[r2SCAN+rVV10] Ba11Sb10 (Immm): crystal density = 5.50 g/cm³, energy relative to competing phases = 0 meV atom⁻¹, cohesive energy per atom = 3.76 eV/atom, total density of states (TDOS) at E_F = 0.03 per eV per atom
[r²SCAN] ZrCrGe2 (Pbam): crystal density = 7.22 g/cm³, energy relative to competing phases = -13 meV atom⁻¹, cohesive energy per atom = 4.72 eV/atom, total density of states (TDOS) at E_F = 0.55 per eV per atom
[r²SCAN] Rh3Bi2S2 (C2/m): crystal density = 9.34 g/cm³, energy relative to competing phases = 10 meV atom⁻¹, cohesive energy per atom = 4.23 eV/atom, total density of states (TDOS) at E_F = 0.30 per eV per atom
[r²SCAN] PbGe7 (P-43m): crystal density = 5.96 g/cm³, energy relative to competing phases = 108 meV atom⁻¹, cohesive energy per atom = 3.64 eV/atom, total density of states (TDOS) at E_F = 0.02 per eV per atom
[r²SCAN] Ca3Pd2AsP2 (Cmcm): crystal density = 4.72 g/cm³, energy relative to competing phases = 9 meV atom⁻¹, cohesive energy per atom = 4.17 eV/atom, total density of states (TDOS) at E_F = 0.32 per eV per atom
[r²SCAN] Mn5Fe (Cmmm): crystal density = 6.74 g/cm³, energy relative to competing phases = 38 meV atom⁻¹, cohesive energy per atom = 3.43 eV/atom, total density of states (TDOS) at E_F = 0.50 per eV per atom
[r2SCAN+rVV10] Ge5SbTe7 (Cm): crystal density = 6.27 g/cm³, energy relative to competing phases = 59 meV atom⁻¹, cohesive energy per atom = 3.15 eV/atom, total density of states (TDOS) at E_F = 0.41 per eV per atom
[DFT-LDA] V5SiC2 (I4/mcm): crystal density = 6.25 g/cm³, energy relative to competing phases = -9 meV atom⁻¹, total density of states (TDOS) at E_F = 0.42 per eV per atom